Simulation summary

Compound  Symmetry  Case  Method  Result
Hf2Zr3C2N3  Cm  Va_N^× defect (site 2 of 3), 30 atoms/cell  DFT (PBEsol)  D(E) averaged from about 0.4 eV below to about 0.4 eV above E_F 0.270 states/eV per atom
HfZrS2Te2  -  Nb_Hf defect in a sheet, 1 of 6 replaced  DFT (PBEsol)  substitution energy 1.43 eV